DFT results

- hexagonal perovskite RbNiCl3 (21-30) surface, top layer Cl, then Cl, Rb and Cl, from the bulk band edges: r²SCAN+U ionization energy 7.10 eV
- Co1 Cs2 F6 Na1 (11-1) surface (space group C2/m), top layer Cs, then F, from the bulk band edges: r²SCAN+U ionization energy 6.29 eV
- SiO2 (space group C2/c), (100) surface, ending in SiO over O, from the bulk band edges: HSE06 ionization energy 10.93 eV; vs experiment: SiO2 (amorphous): ionisation energy = 9.4 eV
- CaMn2P2 (space group P-3m1), (0001) surface, ending in half a plane of Ca over P, from the bulk band edges: HSE06 (remark: The ionisation energy lies outside the usual range, so it may be wrong) ionization energy 1.86 eV
- ZrSeS2 (space group P21/m), (001) surface, ending in 2 S over Zr, from the bulk band edges: r²SCAN+rVV10 ionization energy 5.59 eV
- Cl4 Er1 Na1 (110) surface (space group P2/c), top layer Cl, then Cl, from the bulk band edges: HSE06 (remark: 4f levels left out) ionization energy 9.19 eV
- B1 O3 Sm1 (001) surface (space group P-1), top layer 2 O, then Sm, from the bulk band edges: HSE06 (remark: 4f levels left out) ionization energy 7.29 eV
- B1 F4 Rb1 (001) surface (space group Pnma), top layer F, then F and Rb, from the bulk band edges: HSE06 ionization energy 10.50 eV
- matteuccite (NaHSO4·H2O), (010) surface plane, top layer O (out of HO), then H (out of HO) and H, from the bulk band edges: r2SCAN ionization energy 7.83 eV
- Sr5CaO6 (space group C2/m), (10-1) surface, ending in Sr5CaO6 over Sr5CaO6, from the bulk band edges: HSE06 ionization energy 4.63 eV
- Sr2YTaO6 (space group I4/m), (110) surface, ending in O over YTaO2, from the bulk band edges: HSE06 ionization energy 6.51 eV
- Ba2 La1 Mo1 O6 (11-1) surface (space group C2/m), top layer O, then LaMoO2, from the bulk band edges: HSE06 ionization energy 3.93 eV
- Ba1 Ca1 Mg1 O8 Si2 Sr1 (11-20) surface (space group P3m1), top layer 2 O, then BaSrCaMgSi2O4, from the bulk band edges: r2SCAN ionization energy 6.35 eV
- half-Heusler TiNiSn (110) surface, top layer TiNiSn, then TiNiSn, from the bulk band edges: r2SCAN ionization energy 4.67 eV
- Mg3 O4 V1 (010) surface (space group Cmmm), top layer MgVO2, then Mg2O2, from the bulk band edges: HSE06 ionization energy 2.73 eV
- F6 Mn1 Nb1 (011) surface (space group P-1), top layer a half-occupied layer of F, then 2 F and MnNb, from the bulk band edges: r²SCAN+U ionization energy 5.19 eV